Simulation summary

Hg substituting for In in Mg2InPN4 [Pmn21] (1 in 8) was studied in DFT (r2SCAN), where its a equals 6.467 Å, its lattice constant b equals 5.656 Å, its lattice constant c equals 5.233 Å, its average distance from the dopant site to its 4 nearest neighbors equals 2.318 Å and its volume change per atom equals 0.471 %.